{"formula": "K4GaBr5", "sg": "I4, No. 79", "case": "biaxially strained by +3% in the (001) plane", "xc": "PBEsol", "cell volume per atom [Å³/atom]": 35.8}